Computed values

(11-24)[1-100] symmetric tilt grain boundary in AlB2-type TiB2 by DFT (r2SCAN) (remark: a lower structure may exist) => largest interstitial void radius, measured to the nearest nucleus 1.98 Å
CH<sub>3</sub> adsorbed on the Si-terminated NbSi<sub>2</sub>(10-12) surface by optB88-vdW//rev-vdW-DF2 (remark: the same calculation in rev-vdW-DF2 missed its lab check) => chemisorption or physisorption energy (negative if bound) -2.48 eV, ΔE<sub>f</sub> [CH<sub>4</sub>(g)/H<sub>2</sub>(g) reference] -0.07 eV
amorphous InGaZnO<sub>4</sub> with a low mass density of 5.24 g cm⁻³, O atom (bonded to 3 Ga and 1 Zn at 1.84 to 2.27 Å), defect-free, quenched sample 6 by DFT (r2SCAN) (remark: such values missed their lab check; a learned potential made the glass) => ¹⁷O C_Q -2.51 MHz, quadrupolar asymmetry 0.28
free-standing (001) slab of monoclinic (P21/c) ZrO<sub>2</sub> with 6 cation layers, with 1 HCl taken up on each face per 27 Å² cell by LDA on r²SCAN+rVV10 geometries (remark: not checked against measurements) => surface formation energy (mean of both faces, relative to the crystal and free HCl at 0 K) 0.45 J/m2, relative energy (references: bulk monoclinic P21/c and free HCl, 0 K) 124.8 meV per cation, energy of adsorption on the initially bare film, per HCl (negative when energetically favoured) -2.333 eV
the Σ3 (55-1)/(117)[1-10] asymmetric tilt grain boundary in fcc Ag by DFT (r2SCAN) (remark: a lower structure may exist) => largest interstitial void radius, measured to the nearest nucleus 2.18 Å
elementary step CHCNCH* + * → CHNC* + CH* on Ru(10-11) by harmonic transition-state theory on optB88-vdW//rev-vdW-DF2 (remark: the same calculation in rev-vdW-DF2 missed its lab check on barriers) => log10 of the rate constant of the forward reaction in s⁻¹ at 200 °C 5.2, log10 of the rate constant of the forward reaction in s⁻¹ at 300 °C 6.6, log10 of the rate constant of the forward reaction in s⁻¹ at 400 °C 7.6, log10 k<sub>b</sub> (s⁻¹ per site, unit coverages) at 300 °C -0.9
amorphous Si<sub>3</sub>N<sub>4</sub> with 4.3×10¹⁴ cm⁻² NH<sub>2</sub> and 4.3×10¹⁴ cm⁻² NH, reaction N-H* + Ru(EtCp)2 → N-Ru(EtCp)* + EtCpH (Ru(EtCp)2 = bis(ethylcyclopentadienyl)ruthenium) at a full inhibitor layer of methanesulfonic acid (bound by MeSO3H + NH2* → CH3SO3* + NH3; 3.4 per nm²), less one molecule per cell,, 1.16 nm² cell, gas at 10 Pa by transition-state theory on HSE06-D3(BJ)//r²SCAN+rVV10 (remark: not checked against measurements; a spectator ligand has slipped on or left its metal; an unconfirmed saddle; its edge-sharing tetrahedra may be unusually reactive; one patch of a glass that a learned potential made; the separated products may be too high; the slab has a lower form; with estimated vibrations) => base-10 logarithm of the per-site net rate in s⁻¹ at 150 °C, assuming no competing reactions -32.7, base-10 logarithm of the per-site net rate in s⁻¹ at 250 °C, assuming no competing reactions -26.7, base-10 logarithm of the per-site net rate in s⁻¹ at 350 °C, assuming no competing reactions -22.6
α-germanium telluride, point defect As<sub>i</sub> by r²SCAN+rVV10 => net atomic charge of As from Bader analysis, defect charge state +1 -0.24 e, net atomic charge of As from Bader analysis, defect charge state 0 -0.30 e, net atomic charge of As from Bader analysis, defect charge state -1 -0.38 e
EtCOOH adsorbed on 4H-SiC(0001), with one OH on each top Si atom, coverage 1.02 per nm², intact by r²SCAN+rVV10 (remark: an idealized termination) => E<sub>def</sub>(surface) 0.19 eV, adsorbate distortion energy 0.10 eV, interaction energy of the deformed adsorbate and surface -0.97 eV, non-local van der Waals contribution to the adsorption energy -0.26 eV
N-for-O substitution in amorphous In-Zn oxide with 1 In to every 3 Zn, at an O site originally bonded to Zn at 1.95 Å, Zn at 1.98 Å, Zn at 2.01 Å, In at 2.22 Å, Fermi level at the conduction band minimum, against ½N2 and ½O2 by HSE06 (relaxed in HSE06) (remark: a learned potential made the glass; not checked against measurements, and a related check on crystals missed; one site in one model) => formation energy at charge +1 5.73 eV, formation energy at charge 0 4.76 eV, formation energy at charge -1 3.63 eV
amorphous form of In<sub>2</sub>O<sub>3</sub>, In atom (bonded to 6 O; 2.51 Å from the defect) at interstitial H (charge -1; as a hydroxyl; nearest metals In at 2.4 Å, In at 2.5 Å, In at 2.6 Å, In at 2.8 Å and In at 3.1 Å) by HSE06 on r²SCAN geometries (remark: such values missed their lab check, which had only other elements; a learned potential made the glass; the structure isn't a minimum in HSE06; metals trap two of the electrons, and in HSE06 such forms are almost never as stable as charge +1; includes a lasting rearrangement of the glass) => ¹¹⁵In quadrupole coupling C_Q (eQV_zz/h) 209 MHz
bare (110)-oriented molybdenum surface, Mo atom (in C10H24MoN3; bonded to 3 N, and to 2 Mo of the surface) of reacted Mo(NtBu)2(NMe2)2 (split into C10H24MoN3 (on Mo) and C2H6N (on Mo)), coverage 0.65 per nm² by r²SCAN ΔSCF on r²SCAN+rVV10 geometries (remark: its lab check passed, but had no case like this; other products may be lower; less sure for a transition metal in a compound) => Fermi-referenced Mo 3d5/2 XPS binding energy calibrated to a single measured peak 228.35 eV, XPS chemical shift of Mo 3d5/2 from the substrate component 0.46 eV, initial-state Mo 3d5/2 chemical shift referenced to the substrate signal 0.53 eV, final-state contribution to the Mo 3d5/2 core-level shift relative to the substrate peak -0.07 eV